{"formula": "In4NP2As", "sg": "I-42m, no. 121", "xc": "optPBE-vdW", "remark": "doubtful: it includes the strain energy of another functional's geometry", "ΔE relative to the Pmm2 ordered structure (29% unlike pairs) [meV atom⁻¹]": -22.81}